Calculated properties

TiW$_2$ in I4/mmm, (001) facet, film thickness 9.5 Å; WC; near-Fermi-level density of states (DOS, window half-width ≈ 0.2 eV) 1.622 states/eV per atom
HfCo$_2$P$_2$ in P$\bar{3}$m1, (10$\bar{1}$1) facet, film thickness 13.9 Å; HSE06; near-Fermi-level density of states (DOS, window half-width ≈ 0.2 eV) 0.456 states/eV per atom
CoCu4Al5 in C2/m, (100) surface, 10.0 Å film; PBEsol (remark: doubtful); near-Fermi-level density of states (DOS, window half-width ≈ 0.2 eV) 0.449 states/eV per atom
LaPd2Ga in P63/mmc, (10-10) surface, 11.4 Å film; LDA; near-Fermi-level density of states (DOS, window half-width ≈ 0.2 eV) 0.592 states/eV per atom
TiV$_6$Mo$_5$, (010) film, roughly 13 Å in thickness, a {110} face of the cubic parent, outermost vanadium substituted with tungsten; r²SCAN; near-Fermi-level density of states (DOS, window half-width ≈ 0.2 eV) 0.868 states/eV per atom
LaIr2In2 in I4/mmm; HSEsol+SOC; near-Fermi-level density of states (DOS, window half-width ≈ 0.2 eV) 0.516 states/eV per atom
SmTlTe2 in R-3m; TM; near-Fermi-level density of states (DOS, window half-width ≈ 0.2 eV) 1.361 states/eV per atom; mean carrier speed at the Fermi energy 1.352 10⁵ m/s; DOS spin polarization near E$_F$ 83.23 %; maximum site-projected spin moment 5.228 μB
YAlSi in P-62m, (10-10) surface, 6.0 Å film; LDA; near-Fermi-level density of states (DOS, window half-width ≈ 0.2 eV) 0.392 states/eV per atom
LaZrPd2, (110) film, about 7 Å thick (on the ordered crystal's own axes), with Lu for the outermost La; PBEsol (remark: doubtful); near-Fermi-level density of states (DOS, window half-width ≈ 0.2 eV) 0.825 states/eV per atom
Pd2Te2SeS in P3m1, sheet, 2 layers; LDA; near-Fermi-level density of states (DOS, window half-width ≈ 0.2 eV) 0.427 states/eV per atom
PtSbSe in P3m1, (11-20) surface, 11.7 Å film; r²SCAN; near-Fermi-level density of states (DOS, window half-width ≈ 0.2 eV) 0.243 states/eV per atom
CaInN in P4/nmm, (110) facet, film thickness 10.2 Å; optB88-vdW (remark: doubtful); near-Fermi-level density of states (DOS, window half-width ≈ 0.2 eV) 0.169 states/eV per atom
ScCuGe in P$\bar{6}$2m, (10$\bar{1}$0) facet, film thickness 11.1 Å; HISS; near-Fermi-level density of states (DOS, window half-width ≈ 0.2 eV) 0.152 states/eV per atom
CrRh$_2$ in P6$_3$/mmc; r²SCAN+rVV10; near-Fermi-level density of states (DOS, window half-width ≈ 0.2 eV) 0.734 states/eV per atom
SrAg$_2$In$_5$ in Immm; BEEF-vdW; near-Fermi-level density of states (DOS, window half-width ≈ 0.2 eV) 0.330 states/eV per atom
V3Mo3Sb2 in R32, (10-10) surface, 10.1 Å film; v2-sregTM; near-Fermi-level density of states (DOS, window half-width ≈ 0.2 eV) 0.843 states/eV per atom
Hf$_2$FeCu in Fm$\bar{3}$m, (110) facet, film thickness 6.7 Å; HSE06; near-Fermi-level density of states (DOS, window half-width ≈ 0.2 eV) 0.472 states/eV per atom; DOS spin polarization near E$_F$ 1.59 %; maximum site-projected spin moment 2.349 μB
CoPtNi$_2$Si$_5$ in P3m1, (11$\bar{2}$0) facet, film thickness 3.7 Å; HSE06; near-Fermi-level density of states (DOS, window half-width ≈ 0.2 eV) 0.200 states/eV per atom; DOS spin polarization near E$_F$ 25.58 %; maximum site-projected spin moment 1.792 μB
Hf2ZrCN2 in Immm, (100) surface, 9.7 Å film; r²SCAN; near-Fermi-level density of states (DOS, window half-width ≈ 0.2 eV) 0.379 states/eV per atom
Mg$_6$Pd$_2$Zn in P$\bar{3}$m1, (11$\bar{2}$0) facet, film thickness 4.6 Å; HISS (remark: doubtful); near-Fermi-level density of states (DOS, window half-width ≈ 0.2 eV) 0.435 states/eV per atom
Ta$_2$MoCo in P4/mmm, (110) facet, film thickness 8.9 Å; vdW-DF-C09; near-Fermi-level density of states (DOS, window half-width ≈ 0.2 eV) 0.816 states/eV per atom
Y2CoZn in Fm-3m, (110) surface, 9.6 Å film; HSE06; near-Fermi-level density of states (DOS, window half-width ≈ 0.2 eV) 0.736 states/eV per atom
Fe2Ni5 in C2/c, (100) surface, 10.9 Å film; HSE12s; near-Fermi-level density of states (DOS, window half-width ≈ 0.2 eV) 0.235 states/eV per atom; DOS spin polarization near E$_F$ -14.10 %; maximum site-projected spin moment 3.576 μB
Mg$_2$Ga$_2$Al$_3$ in C2/m, (110) facet, film thickness 11.2 Å; HSE06 (remark: doubtful); near-Fermi-level density of states (DOS, window half-width ≈ 0.2 eV) 0.263 states/eV per atom
CaSn2Bi2 in Cmcm; HSE06 (remark: doubtful); near-Fermi-level density of states (DOS, window half-width ≈ 0.2 eV) 0.301 states/eV per atom
TiCoAl in Cmcm, (010) facet, film thickness 10.4 Å; HSE12; near-Fermi-level density of states (DOS, window half-width ≈ 0.2 eV) 0.330 states/eV per atom
YPo in Fm$\bar{3}$m, (001) facet, film thickness 15.6 Å; r²SCAN; near-Fermi-level density of states (DOS, window half-width ≈ 0.2 eV) 0.379 states/eV per atom
Rh$_4$Ni in I4/m; HSEsol; near-Fermi-level density of states (DOS, window half-width ≈ 0.2 eV) 1.043 states/eV per atom
Y$_2$Sc$_4$Sn$_3$O$_2$ in I4/mmm, (101) facet, film thickness 12.8 Å; optB88-vdW; near-Fermi-level density of states (DOS, window half-width ≈ 0.2 eV) 0.640 states/eV per atom
InCrO2 in R-3m, (11-20) surface, 7.5 Å film; r²SCAN; near-Fermi-level density of states (DOS, window half-width ≈ 0.2 eV) 0.140 states/eV per atom; DOS spin polarization near E$_F$ 13.39 %; maximum site-projected spin moment 2.591 μB
Ba$_2$Ag$_2$CoO$_2$Se$_2$ in I4/mmm, (100) facet, film thickness 6.0 Å; PBEsol; near-Fermi-level density of states (DOS, window half-width ≈ 0.2 eV) 0.341 states/eV per atom; DOS spin polarization near E$_F$ -40.99 %; maximum site-projected spin moment 2.202 μB
Mg2AuAg in Fm-3m, (110) surface, 9.2 Å film; r²SCAN; near-Fermi-level density of states (DOS, window half-width ≈ 0.2 eV) 0.323 states/eV per atom